First-principles data

An ordered monolayer of C6H6O (R-OH → RO* + ½ H2, R = phenyl) on bare Mo(110) (4.77 molecules per nm², 2 per cell) was studied in BEEF-vdW on rev-vdW-DF2 geometries (remark: not checked against measurements), where its reaction energy per molecule (from the uncoated surface and the gas, negative if favourable) equals -1.58 eV and its work function of the uncoated surface equals 4.80 eV. Within rev-vdW-DF2, an ordered monolayer of the thiol C12H23F3S (R-SH → RS* + ½ H2, R = 12,12,12-trifluorododecyl) on clean Al(111) (4.84 × 10¹⁴ molecules/cm², 1 per cell) (remark: not checked against measurements; a thicker slab binds a little more weakly) is found to have a reaction energy per molecule (from the uncoated surface and the gas, negative if favourable) of -2.08 eV and a reaction energy per area (from the uncoated surface and the gas, negative if favourable) of -10.1 eV/nm². Within BEEF-vdW on rev-vdW-DF2 geometries, an ordered monolayer of the thiol C6H6S (R-SH → RS* + H*, R = phenyl, H* on a surface anion) on clean AlN(10$\bar{1}$0) surface (3.24 × 10¹⁴ molecules/cm², 1 per cell) (remark: not checked against measurements) is found to have a reaction energy per molecule (from the uncoated surface and the gas, negative if favourable) of -3.03 eV. An ordered monolayer of the carboxylic acid C8H8O2 (R-COOH → RCOO* + H*, R = benzyl, H* on a surface anion) on clean monoclinic ZrO$_{2}$($\bar{1}$11) (2.25 × 10¹⁴ molecules/cm², 1 per cell) was studied in BEEF-vdW on rev-vdW-DF2 geometries (remark: not checked against measurements), where its reaction energy per molecule (from the uncoated surface and the gas, negative if favourable) equals -2.35 eV. An ordered monolayer of the phosphonic acid C12H27O3P (R-PO(OH)2 → RPO3* + H2, R = dodecyl) on clean Rh(111) (4.6 × 10¹⁴ molecules/cm², 2 per cell) was studied in rev-vdW-DF2 (remark: not checked against measurements), where its reaction energy per molecule (from the uncoated surface and the gas, negative if favourable) equals -1.70 eV, its reaction energy per area (from the uncoated surface and the gas, negative if favourable) equals -7.8 eV/nm² and its work function of the uncoated surface equals 5.46 eV. An ordered monolayer of the alkyne C20H38 (R-C≡CH → RCC* + ½ H2, R = octadecyl) on clean RuAl(110) surface (3.99 × 10¹⁴ molecules/cm², 1 per cell) was studied in rev-vdW-DF2 (remark: not checked against measurements; r2SCAN+rVV10's magnetism here may be an artefact), where its reaction energy per molecule (from the uncoated surface and the gas, negative if favourable) equals -3.70 eV, its reaction energy per area (from the uncoated surface and the gas, negative if favourable) equals -14.8 eV/nm² and its work function of the uncoated surface equals 4.97 eV. Within optB88-vdW on rev-vdW-DF2 geometries, an ordered monolayer of the silanetriol C10H7F17O3Si (O-H* + R-Si(OH)3 → O-Si(OH)2R* + H2O, R = 1H,1H,2H,2H-perfluorodecyl) on hydroxylated rutile SnO2(110), with 4.7 terminal OH and 4.7 bridging OH per nm² (2.33 × 10¹⁴ molecules/cm², 1 per cell) (remark: not checked against measurements; sensitive to the slab's thickness; the silanes aren't cross-linked) is found to have a reaction energy per molecule (from the uncoated surface and the gas, negative if favourable) of -1.67 eV. Within r2SCAN+rVV10 on rev-vdW-DF2 geometries, an ordered monolayer of the sulfonic acid C12H26O3S (R-SO3H → RSO3* + ½ H2, R = dodecyl) on bare Ta(110) (3.72 molecules per nm², 2 per cell) (remark: not checked against measurements) is found to have a reaction energy per molecule (from the uncoated surface and the gas, negative if favourable) of -3.72 eV and a work function of the uncoated surface of 5.01 eV. Within r2SCAN+rVV10 on rev-vdW-DF2 geometries, an ordered monolayer of the sulfonic acid C8H18O3S (R-SO3H → RSO3* + ½ H2, R = octyl) on clean Ir(111) (3.93 × 10¹⁴ molecules/cm², 1 per cell) (remark: not checked against measurements; a thicker slab probably binds a little more strongly) is found to have a reaction energy per molecule (from the uncoated surface and the gas, negative if favourable) of -1.76 eV. An ordered monolayer of the amine C18H39N (R-NH2 → RNH2*, R = octadecyl) on clean Ni(111) (3.85 × 10¹⁴ molecules/cm², 1 per cell) was studied in optB88-vdW on rev-vdW-DF2 geometries (remark: not checked against measurements), where its reaction energy per molecule (from the uncoated surface and the gas, negative if favourable) equals -2.85 eV. Within r2SCAN+rVV10 on rev-vdW-DF2 geometries, an ordered monolayer of the carboxylic acid C13H26O2 (R-COOH → RCOO* + ½ H2, R = dodecyl) on clean Cu(110) (3.72 × 10¹⁴ molecules/cm², 1 per cell) (remark: not checked against measurements; a thicker slab binds a little more weakly) is found to have a reaction energy per molecule (from the uncoated surface and the gas, negative if favourable) of -2.35 eV. Within rev-vdW-DF2, an ordered monolayer of the carboxylic acid C3H6O2 (R-COOH → RCOO* + H*, R = ethyl, H* on a surface anion) on clean GaN(10$\bar{1}$0) surface (3.04 × 10¹⁴ molecules/cm², 1 per cell) (remark: not checked against measurements) is found to have a reaction energy per molecule (from the uncoated surface and the gas, negative if favourable) of -3.53 eV and a reaction energy per area (from the uncoated surface and the gas, negative if favourable) of -10.7 eV/nm². Within r2SCAN+rVV10 on rev-vdW-DF2 geometries, an ordered monolayer of the phosphonic acid C18H39O3P (R-PO(OH)2 → RPO3H* + H*, R = octadecyl, H* on a surface anion) on bare RuO2(110) (2.55 molecules per nm², 1 per cell) (remark: not checked against measurements; r2SCAN+rVV10's magnetism here may be an artefact; without spin, though the layer may be magnetic) is found to have a reaction energy per molecule (from the uncoated surface and the gas, negative if favourable) of -5.24 eV.